Computed values

Crystal & Space group & Theory & Remark & ΔH_mix relative to PtGeS2Se (C2/m) and PdGeS2Se (C2/m) [meV atom⁻¹] \\
\hline
PtPdGe2S4Se2 & Cm, no. 8 & HSE06 & doubtful: it includes the strain energy of another functional's geometry & -0.689 \\